{"formula": "amorphous InGaZnO₄ slab bearing 6.9 OH per square nanometer of surface", "case": "band of the O-H stretch of OH bonded to Ga and Mo (one mode per cell) at the reacting site after the step O-H* + MoO2Cl2 → O-MoO2Cl* + HCl, A_cell = 1.2 nm²", "xc": "DFT-PBEsol", "remark": "not checked against measurements; one small patch, and a learned potential made the glass; the product may have lower forms", "infrared band strength per cell for out-of-plane polarisation [km/mol]": 9.3}
{"formula": "hydroxylated α-Al2O3(0001), with 15.3 bridging OH per nm²", "case": "band of the O-H stretch of hydrogen-bonded OH bonded to two Al (one mode per cell) at the reacting site after the step O-H* + O-Hf(OH)3* → (O)2Hf(OH)2* + H2O (earlier: HfCl4 binds at O-H and loses Cl as HCl, then H2O replaces the grafted group's Cl with OH, releasing HCl (three times)), 1.4 nm² cell", "xc": "rev-vdW-DF2", "remark": "not checked against measurements; the product may have lower forms", "infrared band strength per cell for out-of-plane polarisation [km/mol]": 0.0}
{"formula": "(10-10) face of AlN whose topmost Al atoms each carry one NH₂ and whose topmost N atoms each carry one H", "case": "band of the twist of NH2 bonded to Al and Hf (mixed with the bend of NH bonded to three Al; wag of NH2 bonded to Al and Hf; one mode per cell) at the reacting site after the step N-H* + HfCl4 → N-HfCl3* + HCl, A_cell = 0.9 nm²", "xc": "DFT-PBEsol", "remark": "not checked against measurements; the product may have lower forms; rough, from few k-points", "in-plane IR intensity per cell (x + y) [km/mol]": 22}
{"formula": "hydroxylated monoclinic HfO₂(-111) slab carrying 2.3 bridging and 2.3 terminal OH groups per square nanometer", "case": "band of the Mo-O stretch of OH bonded to Mo (one mode per cell) at the reacting site after the step O-MoO2Cl* + H2O → O-MoO2(OH)* + HCl (earlier: MoO2Cl2 binds at O-H and loses Cl as HCl), A_cell = 1.3 nm²", "xc": "r²SCAN+rVV10", "remark": "not checked against measurements; the product may have lower forms", "infrared band strength per cell for out-of-plane polarisation [km/mol]": 93}
{"formula": "bare Ru(0001) surface", "case": "band of the symmetric B-Cl stretch of Cl bonded to B and Ru (mixed with the Ru-B stretch of B bonded to two Cl and three Ru; one mode per cell) at the reacting site after the step BCl3 → BCl2* + Cl*, A_cell = 1.0 nm²", "xc": "DFT-PBEsol", "remark": "not checked against measurements; the product may have lower forms", "infrared band strength per cell for out-of-plane polarisation [km/mol]": 1.9}
{"formula": "OH-terminated α-cristobalite SiO₂(101) with 4.9 single Si-OH groups per nm²", "case": "band of the O-H stretch of weakly hydrogen-bonded OH bonded to Si (the lower in wavenumber of 2 such; one mode per cell) at the reacting site before the step O-H* + Hf(MeCp)2Me(OMe) → O-Hf(MeCp)2Me* + MeOH, A_cell = 1.6 nm²", "xc": "rev-vdW-DF2", "remark": "not checked against measurements", "infrared band strength per cell for out-of-plane polarisation [km/mol]": 15}
{"formula": "otherwise clean Si(001)-2×1, with its top layer of Ge", "case": "band of the bend of GeH bonded to Ge and two Si (2 modes per cell) at the reacting site after the step SiH2* → SiH* + H* (bridging neighbouring atoms of two dimers in one row (Ge and Ge)), 2.4 nm² cell", "xc": "r²SCAN+rVV10", "remark": "not checked against measurements; the product may have lower forms", "infrared band strength per cell for out-of-plane polarisation [km/mol]": 0.0}
{"formula": "bare buckled-dimer Ge(100)-p(2×2) surface", "case": "band of the Ge-N stretch of N bonded to two C and Ge (one mode per cell) at the reacting site after the step Hf(NMe2)4 → Hf(NMe2)3* + NMe2*, A_cell = 1.3 nm²", "xc": "rev-vdW-DF2", "remark": "not checked against measurements; the product may have lower forms", "infrared band strength per cell for out-of-plane polarisation [km/mol]": 1.7}
{"formula": "(0001) surface of β-Si₃N₄ bearing 6.0 NH₂ and 6.0 NH per square nanometer", "case": "band of the antisymmetric deformation of CH3 bonded to N (mixed with the antisymmetric deformation of CH3 bonded to C; scissor of CH2 bonded to C and N; 5 modes per cell) at the reacting site before the step N-Hf(NH2)(NEtMe)2* + NH3 → N-Hf(NH2)2(NEtMe)* + HNEtMe (earlier: Hf(NEtMe)4 binds at N-H and loses NEtMe as HNEtMe, then NH3 replaces the grafted group's NEtMe with NH2, releasing HNEtMe), A_cell = 1.5 nm²", "xc": "rev-vdW-DF2", "remark": "not checked against measurements", "infrared band strength per cell for out-of-plane polarisation [km/mol]": 3.2}
{"formula": "bare Ir(111) surface", "case": "band of the C-C stretch of CH bonded to two C and Co (the lower in wavenumber of 2 such; one mode per cell) at the reacting site after the step CoCp(CO)2 → Co(C5H5)(CO)* + CO*, A_cell = 1.0 nm²", "xc": "rev-vdW-DF2", "remark": "not checked against measurements; the product may have lower forms", "infrared band strength per cell for out-of-plane polarisation [km/mol]": 0.1}
{"formula": "hydroxylated (-111)-oriented monoclinic ZrO₂ surface with 4.5 × 10¹⁴ bridging OH/cm²", "case": "band of the O-H stretch of hydrogen-bonded OH bonded to two Zr (one mode per cell) at the reacting site before the step O-H* + O-HfCl3* → (O)2HfCl2* + HCl (earlier: HfCl4 binds at O-H and loses Cl as HCl), A_cell = 1.3 nm²", "xc": "DFT-PBEsol", "remark": "not checked against measurements; rough, from few k-points", "in-plane IR intensity per cell (x + y) [km/mol]": 700}
{"formula": "bare Mo(110) surface", "case": "band of the umbrella of CH3 bonded to Mo and Si (mixed with the antisymmetric deformation of CH3 bonded to Mo and Si; 2 modes per cell) at the reacting site before the step F* + SiMe3* → SiMe3F (earlier: SiMe3F dissociates at its bond to F), A_cell = 1.1 nm²", "xc": "rev-vdW-DF2", "remark": "not checked against measurements", "infrared band strength per cell for out-of-plane polarisation [km/mol]": 2.2}